{"formula": "PdCs₂I₆", "sg": "I4/mmm, #139", "xc": "HSE06@PBE", "calculated minimum vertical band gap [eV]": 1.469}
{"formula": "CoPd", "sg": "Pmmn", "case": "(100) surface, 9.2 Å film", "xc": "DFT (LDA)", "magnetic moment per atom [μB per atom]": 1.08}
{"formula": "L12 Co₃Nb(111) slab", "sg": "Pm3̄m, #221", "case": "8.3 Å film", "xc": "vdW-DF-cx", "E_vac − EF [eV]": 4.59}
{"formula": "ScAuO₂(101̄0) slab", "sg": "P6₃/mmc, #194", "case": "13.9 Å film", "xc": "DFT-PBEsol", "CBM depth below vacuum [eV]": 3.28}
{"formula": "stishovite (SiO2)", "sg": "P42/mnm", "case": "(001) surface, 5.4 Å film", "xc": "HSE06@PBE", "CBM depth below vacuum [eV]": 3.24, "lab value": "SiO2 (phase not stated): electron affinity 0.9 eV"}
{"formula": "ordered Hf₀.₅Zr₀.₅Si", "sg": "Pmc2₁, #26", "xc": "PET-OMat-S (machine-learned potential)", "B0 [GPa]": 144}
{"formula": "Ge₂BiSbS₅", "sg": "Cm, #8", "xc": "HSE06@PBE", "calculated band gap [eV]": 0.78}
{"formula": "Ba₂PCl(112̄0) slab", "sg": "R3̄m, #166", "case": "6.9 Å film", "xc": "DFT-r2SCAN", "CBM depth below vacuum [eV]": 2.05}
{"formula": "WRuO4", "sg": "Cmmm", "xc": "DFT (LDA)", "average DOS within approximately ±0.4 eV of the Fermi level [states/eV per atom]": 0.496}
{"formula": "LaSbOSe₂(100) slab", "sg": "P4/nmm, #129", "case": "6.1 Å film", "xc": "HSEsol", "E_vac − EF [eV]": 4.19}
{"formula": "MoW₂S₅Se", "case": "neutral antisite S on the W sublattice (SW) (next to 5 S and 1 Se) in a sheet, 27-atom cell", "xc": "DFT-PBEsol", "remark": "doubtful", "ionization energy [eV]": 5.25}
{"formula": "NbTiZrN₃(010) slab", "sg": "Imm2, #44", "case": "4.4 Å film", "xc": "DFT-PBE", "E_surf [J/m^2]": 1.25}